LAK on r2SCAN geometries predicts that an O atom (bonded to 1 In, 1 Ga and 1 Zn at 1.86 to 2.15 Å) in amorphous InGaZnO4 of low density (4.75 g/cm³) (defect-free, quenched sample 1) (remark: such values missed their lab check; a learned potential made the glass) has a quadrupole coupling C_Q of ¹⁷O of -2.21 MHz.
harmonic transition-state theory on r2SCAN+rVV10//rev-vdW-DF2 predicts that the elementary step SiHI* + * → SiI* + H* on NiSi2(111) with Si termination (remark: the same calculation in rev-vdW-DF2 missed its lab check on barriers) has a log10 of the forward rate constant in s⁻¹ (200 °C) of 10.2, a log10 of the forward rate constant in s⁻¹ (300 °C) of 10.7, a log10 of the forward rate constant in s⁻¹ (400 °C) of 11.0 and a log10 of the backward rate constant in s⁻¹ (300 °C, per site at unit coverages) of 8.5.
optB86b-vdW on r2SCAN geometries predicts that a Na-for-W substitution (Na_W) in hexagonal WC [P-6m2, no. 187] (rich conditions defined by equilibrium with the elemental solids or by vacancy formation energies falling to zero, other intermetallic or compound phases disregarded) (remark: not checked against measurements; may not be converged with the cell's size) has a solution energy (W-rich, Na from bulk Na) of 6.39 eV and a solution energy (C-rich, Na from bulk Na) of 5.90 eV.
optB88-vdW//r2SCAN+rVV10 predicts that the reaction Ru(tmm)(CO)3 → C7H5O3Ru* + H* (by C-H scission; Ru(tmm)(CO)3 = tricarbonyl(trimethylenemethane)ruthenium) on bare (0001) face of ruthenium (surface cell area 1.01 nm²) (remark: r2SCAN+rVV10 missed its lab check on barriers; the adsorbed molecule has a nearly broken bond) has an activation barrier (from the adsorbed state) of 0.48 eV.
HSE06-D3(BJ)//r2SCAN+rVV10 gives the reaction N-H* + SiCl4 → N-SiCl3* + HCl (first ligand exchange) on β-Si3N4(0001), surface coverage 6.0 NH2 nm⁻² and 6.0 NH nm⁻² (1.50 nm² supercell) (remark: not checked against measurements) an adsorption energy before reaction (negative if bound) of -0.64 eV, a reaction energy (from the separated reactants to the separated products) of -0.50 eV, a reaction energy (from the separated reactants to the adsorbed products, before desorption) of -0.44 eV and a desorption energy of the gaseous product of -0.06 eV.
B2GP-PLYP-D3(BJ)//ωB97X-D3(BJ) gives the gas-phase dissociation Fe(dmbd)(CO)2 → Fe(dmbd)(CO) + CO (dmbd: 2,3-dimethylbutadiene) (remark: not checked against measurements; a ground state's spin is unsure; spin-contaminated) a bond dissociation energy at 0 K of 1.19 eV.
TASK gives V_ZnH_2 near the interface of amorphous HfO2 on amorphous InGaZn4O7 (in the amorphous InGaZn4O7, 2.2 Å away from interface 1) (remark: one site in one model; the glass itself may hold the carrier; the passivant doesn't stay bonded at the defect; the defect moves or rebonds away from this site; includes a wider rearrangement of the stack; the same calculation in HSE06 missed its lab check) a transition level above valence band of amorphous InGaZn4O7 (+3/0) of 0.38 eV.
r2SCAN+rVV10 gives the reaction O-H* + GeCl4 → O-GeCl3* + HCl (first ligand exchange) on α-cristobalite SiO2(101) with a single-silanol surface concentration of 4.9 × 10¹⁴ cm⁻² (cell area 1.63 nm²) a H-Cl distance at the transition state (a bond that the reaction forms) of 1.95 Å, a Ge-O distance at the transition state (a bond that the reaction forms) of 1.93 Å, a O-H distance at the transition state (a bond that the reaction breaks) of 1.01 Å and a Ge-Cl distance at the transition state (a bond that the reaction breaks) of 2.66 Å.
PBE0-D3(BJ)//ωB97X-D3(BJ) predicts that gaseous SnF2Cl2 (name: dichlorodifluorotin) (remark: not checked against measurements) has a vertical ionization energy of 12.35 eV, an adiabatic ionization energy of 11.76 eV, a vertical electron affinity of 1.39 eV, an adiabatic electron affinity of 2.59 eV and an anion vertical detachment energy of 3.86 eV.
ωB97M-V//ωB97X-D3(BJ) predicts that dissociative attachment (e + As(CF3) → CF3⁻ + As, gas phase) (remark: not checked against measurements) has a thermochemical threshold energy at 0 K of 0.57 eV.
HSE06-D3(BJ)//r2SCAN+rVV10 with a ωB97M-V cluster correction gives the reaction F* + H* → HF(g) (recombinative desorption) at two bonded surface atoms (Si-F and Ge-H) on otherwise H-terminated Si(110) (cell area 1.25 nm²) (remark: r2SCAN+rVV10 missed its lab check on barriers) an activation barrier of 2.92 eV, a reverse barrier (from the adsorbed products) of 0.29 eV and an overall barrier (largest rise from any state to a later one, desorption included) of 2.92 eV.
r2SCAN predicts that an O atom (bonded to 1 In, 1 Ga and 1 Zn; 3.43 Å from the defect) at interstitial H (charge -1; as H on metal; nearest metals Ga at 1.6 Å, In at 2.4 Å, Zn at 2.9 Å, Ga at 2.9 Å and Ga at 3.0 Å) in a-InGaZnO (In:Ga:Zn = 1:3:6) (remark: such values missed their lab check; a learned potential made the glass; usually not the lowest form at this charge) has a quadrupole coupling C_Q of ¹⁷O of 5.73 MHz and a field-gradient asymmetry η of 0.89.
r2SCAN+rVV10 gives a single pseudomorphic atomic layer of Ir on Cu(111) (remark: the added element's arrangement is assumed) a d-band centre of top-layer Ir relative to the Fermi level of -2.49 eV.
transition-state theory with Eckart tunneling on ωB97M-V//ωB97X-D3(BJ) gives the gas-phase reaction Mo(MeCp)(CO)2(NO) + Si(OH)4 → Mo(OSi(OH)3)(CO)2(NO) + MeCpH (second reactant: a molecular model of a silanol, in a model with no Si-H; surface modeled: silica; MeCpH: 1-methylcyclopentadiene) (remark: not checked against measurements; another of the model's groups binds in the highest saddle, which may lie too low; part of the path wasn't followed, so the barrier may be higher) a log10 of the reaction probability per collision (100 °C, high-pressure limit) of -22.5, a log10 of the reaction probability per collision (200 °C, high-pressure limit) of -19.3, a log10 of the reaction probability per collision (300 °C, high-pressure limit) of -17.1 and a log10 of the reaction probability per collision (400 °C, high-pressure limit) of -15.6.
ωB97M-V/SMD//B3LYP-D4 with no outer waters predicts that [VO(C6H5O2)(OH)2] dissolved in water (tetrahedral, singlet, ligand bound by 1 phenolic O, protonated at phenolic O; ligand, in any protonation state: catecholate) has an intrinsic atomic orbital charge on V of 1.50 e, an intrinsic atomic orbital charge on the catecholate ligand of -0.35 e, an intrinsic atomic orbital charge on the oxo ligand of -0.50 e, a mean intrinsic atomic orbital charge per hydroxide ligand of -0.33 e and an intrinsic atomic orbital charge on the most positive H of 0.429 e.
ωB97X-D3(BJ) predicts that gaseous Ta(NEt)H3⁺ (doublet, cation of: (ethylimido)trihydridotantalum) has a Ta-N distance of 1.847 Å, a Ta-H distance (center to ligand) of 1.741 Å, a smallest H-Ta-H angle of 112 degrees, a largest H-Ta-H angle of 116 degrees, a smallest H-Ta-N angle of 99 degrees and a largest H-Ta-N angle of 109 degrees.
harmonic transition-state theory on rev-vdW-DF2 gives the surface reaction WCl5(ads) + AlH3Cl(ads) → WHCl5(ads) + AlH2Cl(ads) on W(110) (remark: this method missed its lab check on barriers; a pose with a barely broken bond is lower; the barrier may be far too high, as the path may not begin at the reactant's lowest pose; only an estimate, as no saddle converged) a log10 of the backward rate constant in s⁻¹ (300 °C, per site at unit coverages) of 6.6.
PBE0-D3(BJ)//ωB97X-D3(BJ) predicts that the gas-phase dissociation PhOMe → Ph + OCH3 (parent molecule: anisole) (remark: not checked against measurements) has a bond dissociation energy at 0 K of 4.15 eV.
LDA on r2SCAN+rVV10 geometries gives the 180° domain wall on (10-10) in wurtzite AlN (the zigzag inversion boundary IDB*, at -1% biaxial strain across the polar axis) (remark: not checked against measurements) a wall energy of 279.8 mJ/m² and a barrier for the whole wall to move one step of 579.5 mJ/m².
HSE06 gives an Y-for-Zr substitution (Y_Zr) in monoclinic ZrO2 [P2_1/c, no. 14] (minimum-energy configuration at every charge state) (remark: not checked against measurements) a change in formation energy at a hydrostatic volume change of -1.5% (charge -1, Fermi level at the valence band top) of 127 meV, a change in formation energy at a hydrostatic volume change of +1.5% (charge -1, Fermi level at the valence band top) of -118 meV, a change in formation energy at -2% biaxial strain in the (001) plane (charge -1, Fermi level at the valence band top) of 328 meV, a change in formation energy at +2% biaxial strain in the (001) plane (charge -1, Fermi level at the valence band top) of -269 meV, a change in formation energy at -1% strain under uniaxial stress along [100] (charge -1, Fermi level at the valence band top) of 70 meV and a change in formation energy at +1% strain under uniaxial stress along [100] (charge -1, Fermi level at the valence band top) of -72 meV.
PBE0-D3(BJ)//ωB97X-D3(BJ) gives the gas-phase dissociative ionization e⁻ + GaMe2(PH3) → GaMe2 + PH3⁺ + 2 e⁻ (remark: not checked against measurements) a thermochemical threshold energy at 0 K of 10.08 eV.
DLPNO-CCSD(T)/CBS//B3LYP-D4 plus ωB97M-V/SMD solvation predicts that the HF + SiHF2(GeH3) reaction yielding SiHF3 + GeH4 in water (undissociated species, c = 1 mol/L, pure H2O as implicit solvent only) (remark: checked against only a few measurements; the continuum hydrates HF too weakly) has a Gibbs energy of reaction at 25 °C of -138.3 kJ/mol.
PBEsol predicts that polar orthorhombic ZrO2 whose cation sites are 3.12% Y and 3.12% Ga, with 1.56% of the O sites vacant to compensate (zero external stress, one Zr30YGaO63 SQS supercell, one domain, index 1 for the long axis and 3 for the polar axis, pointing along P relative to fluorite) (remark: not checked against measurements) has a piezoelectric constant d33 of -2.0 pm/V, a piezoelectric constant d31 of -1.1 pm/V, a piezoelectric constant d32 of -3.1 pm/V, a piezoelectric constant d15 of -1.9 pm/V, a piezoelectric constant d24 of 12.0 pm/V and a piezoelectric constant d33,f of a clamped film (along c) of -3.41 pm/V.
B2GP-PLYP-D3(BJ)//ωB97X-D3(BJ) gives gaseous Ru(CO)4(N2) (name: tetracarbonyl(dinitrogen)ruthenium) (remark: not checked against measurements) a vertical ionization energy of 8.62 eV, an adiabatic ionization energy of 7.70 eV, an adiabatic electron affinity (the anion is in loosely held pieces) of 1.71 eV and an anion vertical detachment energy (the anion is in loosely held pieces) of 3.09 eV.